[DFT (PBE)] CdMg3Li4 (#166), neutral V_Li (next to 1 Cd, 6 Li and 7 Mg), supercell size: 32 atoms, reference: pure elements (remark: doubtful: it includes the strain energy of another functional's geometry): E_form = 0.70 eV
[DFT (PBE)] awaruite (FeNi3), (111) surface plane, d_slab = 6.1 Å (remark: doubtful): near-EF spin polarization = -65.98 %
[DFT (r2SCAN)] Hf2ThO6 (#162), N_O, doped with 2.78% nitrogen: a-axis lattice constant = 5.450 angstrom, unit-cell edge length c = 4.953 angstrom, mean distance between the dopant and its 3 nearest neighbours = 2.245 angstrom, ΔV_atom/V_atom = 0.364 %
[HSE06@PBE] PbSnSSe (R3m), neutral S-on-Se antisite, 28-atom cell (remark: doubtful: the step to a band edge, which was taken from another method's bands, may not hold here): theoretical HOMO-LUMO gap = 0.000 eV